Simulation summary

PBEsol ΔSCF on r2SCAN+rVV10 geometries predicts that a surface Ni atom (bonded to 4 Si, and to Cl and Ta of the adsorbate; 0.4 Å above the adsorbate-free surface's top heavy atom) beside reacted TaCl5 (split into Cl3Ta (on Ni and Si) and 2 × Cl (on Si)) on bare NiSi(010), in the setting Pnma, whose b is the shortest axis (coverage 0.89 per nm²) (remark: its lab check passed, but had no case like this; the thin slab distorts; the surface is metastable, as it has a lower form; other products may be lower) has a ΔE_B(Ni 2p3/2) relative to the substrate line of -0.75 eV.